Calculated properties

manganese segregated at the Ir(111)∥N-terminated wz-AlN(0001̄) coincidence interface, 1 solute per 0.77 nm², 4:3 surface unit cell match, twist angle 30°, AlN strain 1% and 1% | DFT-r2SCAN (remark: not checked against measurements; an idealized interface, with no sites tried inside the AlN; the fracture surfaces are metastable) | ΔE_seg^s, bulk Ir substitutional site → Ir fracture surface (negative if segregation is favored) -0.72 eV